Calculated properties

Task: estimate the GGA-PBEsol result for a W_Zr center in Ga4ScZr (F-43m, no. 216) (substituted fraction x = 1/4).
Answer: average DOS within approximately ±0.4 eV of the Fermi level 0.374 states/eV per atom